Computed values

We ran DFT-r2SCAN on Ag₅F₆ (C2/m) and found that its mass density is 6.53 g/cm^3. We ran DFT-r2SCAN on IrPtZn₂ (P4/mmm) and found that its bulk modulus is 215 GPa. When CsHgZnCl₅ (C2/c) is calculated with r2SCAN+rVV10, the mean Cs Bader volume is 36.8 Å3, the mean Hg Bader volume is 20.8 Å3, the mean Zn Bader volume is 12.6 Å3 and the mean Cl Bader volume is 32.1 Å3. We ran r2SCAN+rVV10 on Pb₂HfS₄ (Pbam) and found that its electron effective mass for density of states calculations is 1.6 mₑ, its CB effective density of states at room temperature is 5.1e+19 cm⁻³, its energy offset of the second conduction band from the first is 0.00 eV, its effective mass of holes is 0.34 mₑ, its effective hole mass for density of states calculations is 0.36 mₑ and its Nv at room temperature is 5.4e+18 cm⁻³. We ran r2SCAN+U on tapiolite-(Mn) (MnTa₂O₆) and found that its electron effective mass in the ab plane is 3.4 mₑ and its electron effective mass along c is 0.99 mₑ. When ZrVB₂ (Amm2) is calculated with DFT-r2SCAN, the EFG tensor eigenvalue Vzz for Zr is 1.70 ×10²¹ V/m², the asymmetry parameter of the electric field gradient at Zr is 0.89, the unsigned quadrupole coupling constant (QCC) of Zr is 7.22 MHz, the max. NQR freq. (Zr) is 1.94 MHz, the EFG tensor eigenvalue Vzz for V is -1.00 ×10²¹ V/m² and the asymmetry parameter of the electric field gradient at V is 0.54. We ran r2SCAN shifted to the HSE06 gap on MgPtTeO6 (P42nm) and found that its ordinary refractive index at 589 nm is 2.23 and its index of refraction along c at a wavelength of 589 nm is 2.46. We ran r2SCAN shifted to the HSE06 gap on CeZrGe2O8 (I-4m2) and found that its direct optical absorption onset E_onset at 1 μm⁻¹ is 3.80 eV, its calculated absorption onset energy minus bandgap is 0.01 eV, its direct optical absorption onset E_onset at 10 μm⁻¹ is 3.93 eV, its coefficient of direct absorption for 589 nm light is 0.00 per μm and its photovoltaic efficiency limit of a 0.5 μm film from direct optical transitions is 0.3 %. We ran DFT-r2SCAN on Ba₂Zn₄GeSi₃ (P-4m2) and found that its unsigned quadrupole coupling constant (QCC) of Ge is 75.7 MHz and its max. NQR freq. (Ge) is 12.6 MHz. We ran DFT-r2SCAN on Ti4AgIn5 (P4/mmm) and found that its mean Ti Bader volume is 14.0 Å3, its mean Ag Bader volume is 19.3 Å3 and its mean In Bader volume is 23.4 Å3. We ran r2SCAN with spin–orbit coupling on Cs3Ca2I2Br5 (I4/mmm) and found that its valence-band spin splitting is 0.00 meV, its linear-in-k valence-band spin-splitting parameter is 0.00 eV Å, its magnitude of the conduction-band spin splitting is 0.00 meV and its spin-splitting parameter α of the conduction band is 0.00 eV Å. When Rb₂LiLaBr₆ (P2₁/c) is calculated with r2SCAN+rVV10 shifted to the HSE06 gap, the direct optical absorption onset E_onset at 1 μm⁻¹ is 5.73 eV, the calculated absorption onset energy minus bandgap is 0.08 eV, the direct optical absorption onset E_onset at 10 μm⁻¹ is 5.81 eV, the coefficient of direct absorption for 589 nm light is 0.00 per μm and the photovoltaic efficiency limit of a 0.5 μm film from direct optical transitions is 0.0 %. When IrSbS (P2₁/c) is calculated with DFT-r2SCAN, the elastic stiffness C44 is 80.2 GPa, the elastic stiffness C55 is 66.5 GPa, the elastic stiffness C66 is 93.7 GPa, the elastic stiffness C15 is 20.9 GPa, the elastic stiffness C25 is -8.6 GPa and the elastic stiffness C35 is 1.7 GPa. When LiBaB₃S₆ (Cc) is calculated with r2SCAN shifted to the HSE06 gap, the direct optical absorption onset E_onset at 1 μm⁻¹ is 3.98 eV, the calculated absorption onset energy minus bandgap is 0.15 eV, the direct optical absorption onset E_onset at 10 μm⁻¹ is 4.22 eV, the coefficient of direct absorption for 589 nm light is 0.00 per μm and the photovoltaic efficiency limit of a 0.5 μm film from direct optical transitions is 0.0 %. When Cs2NaTlBr6 (Fm-3m) is calculated with r2SCAN+rVV10, the EFG tensor eigenvalue Vzz for Cs is 0.00 ×10²¹ V/m², the EFG tensor eigenvalue Vzz for Na is 0.00 ×10²¹ V/m², the EFG tensor eigenvalue Vzz for Tl is 0.00 ×10²¹ V/m², the EFG tensor eigenvalue Vzz for Br is 28.9 ×10²¹ V/m², the asymmetry parameter of the electric field gradient at Br is 0.00 and the unsigned quadrupole coupling constant (QCC) of Br is 216 MHz. When BaSO₄ (P2₁/c) is calculated with DFT-HSE06, the calculated band-gap energy is 7.86 eV. We ran DFT-r2SCAN on CaLa₃GaSi₃ (Pmm2) and found that its dNN(Si–Si) is 2.51 Å, its minimum gallium–silicon bond distance d_min is 2.56 Å, its minimum calcium–gallium bond distance d_min is 3.13 Å and its minimum lanthanum–silicon bond distance d_min is 3.16 Å. When La₂Cu₂O₅ (Cc) is calculated with r2SCAN+U, the energy above the hull (EAH) is 72 meV/atom and the mass density is 6.74 g/cm^3. When Rh₅Zn₂Al (I4/mmm) is calculated with DFT-r2SCAN, the volume-normalised absorption cross-section of a small spherical particle in water over 400–700 nm is 12 μm²/μm³ and the volume-normalised absorption cross-section of a small spherical particle in water over 700–1350 nm is 3.0 μm²/μm³. We ran DFT-r2SCAN on Mg3Rh2Ag (P4/mmm) and found that its enthalpy of formation is -0.42 eV per atom. When KNO₂ (P2₁/c) is calculated with DFT-r2SCAN, the hole eff. mass (9° from [10−1]) is 18 mₑ, the hole effective mass along [010] is 22 mₑ and the hole eff. mass (18° from [101]) is 26 mₑ. We ran DFT-r2SCAN on BaScPt₂Ga₂ (P-3m1) and found that its Ba 5p orbital occupancy per atom is 6.0, its band center ε_5p − EF of occupied Ba states is -13.67 eV, its Sc 3d orbital occupancy per atom is 1.8, its band center ε_3d − EF of occupied Sc states is -2.57 eV, its Pt 5d orbital occupancy per atom is 9.0 and its band center ε_5d − EF of occupied Pt states is -3.41 eV. We ran DFT-r2SCAN on Ca₂Pd₄CuAs₃ (P-4m2) and found that its EFG tensor eigenvalue Vzz for Ca is -0.28 ×10²¹ V/m², its asymmetry parameter of the electric field gradient at Ca is 0.71, its unsigned quadrupole coupling constant (QCC) of Ca is 0.276 MHz, its max. NQR freq. (Ca) is 0.056 MHz, its EFG tensor eigenvalue Vzz for Cu is 2.21 ×10²¹ V/m² and its asymmetry parameter of the electric field gradient at Cu is 0.00. When LiNiAcF₆ (P312) is calculated with r2SCAN+U, the mean Li Bader volume is 2.9 Å3, the mean Ni Bader volume is 8.7 Å3, the mean Ac Bader volume is 22.6 Å3 and the mean F Bader volume is 15.0 Å3. When HfV₂Fe₉ (R-3m) is calculated with DFT-r2SCAN, the absolute local spin moment on Hf including SOC is 0.40 μB, the absolute local spin moment on V including SOC is 2.28 μB and the net spin moment μS from a spin-orbit calculation is 16.01 μB per formula unit. We ran DFT-r2SCAN on BaTaF₇ (P2₁/c) and found that its mean Ba Bader volume is 24.5 Å3, its mean Ta Bader volume is 8.7 Å3 and its mean F Bader volume is 16.4 Å3. We ran DFT-r2SCAN on VMnCoSi (F-43m) and found that its elastic stiffness C11 is 342 GPa, its elastic stiffness C12 is 170 GPa and its elastic stiffness C44 is 157 GPa. When C₆H₂BrClI₂ (P2₁) is calculated with r2SCAN+rVV10, the minimum carbon–hydrogen bond distance d_min is 1.08 Å, the dNN(C–C) is 1.39 Å, the minimum carbon–chlorine bond distance d_min is 1.73 Å, the minimum carbon–bromine bond distance d_min is 1.88 Å and the minimum carbon–iodine bond distance d_min is 2.10 Å. When Zr₄Ru₅Sn (P4/mmm) is calculated with DFT-r2SCAN, the unscreened plasma energy of the conduction electrons is 3.19 eV, the minimum unscreened plasma energy over polarizations is 1.11 eV, the ħω of the lowest plasmon is 12.74 eV, the solar absorptance of an opaque sample is 46 %, the visible light transmittance of a 10 nm film is 21 % and the bandwidth of hyperbolic dispersion is 0.07 eV. When BaCuZnP₂ (C2/m) is calculated with DFT-r2SCAN, the EFG tensor eigenvalue Vzz for Ba is 10.4 ×10²¹ V/m², the asymmetry parameter of the electric field gradient at Ba is 0.55, the unsigned quadrupole coupling constant (QCC) of Ba is 59.2 MHz, the max. NQR freq. (Ba) is 31.1 MHz, the EFG tensor eigenvalue Vzz for Cu is 2.74 ×10²¹ V/m² and the asymmetry parameter of the electric field gradient at Cu is 0.12. We ran DFT-r2SCAN on NiCu₅Al₂ (Pbam) and found that its average partial charge on nickel by Bader partitioning is -0.91 e, its average partial charge on copper by Bader partitioning is -0.50 e and its average partial charge on aluminum by Bader partitioning is 1.70 e. When Eu(OH)Br·2H₂O (P4/nmm) is calculated with r2SCAN+rVV10, the electron effective mass m* is 0.43 mₑ.